Calculated properties

r2SCAN+rVV10 run on CeTbSe₂S (Cmcm, no. 63) finished: site moments without the 4f moments of Tb (Ce) = 0.98 μB
r2SCAN+rVV10 run on Na2CeTbSe4 (P2/m) finished: site moments without the 4f moments of Tb (Ce) = 1.01 μB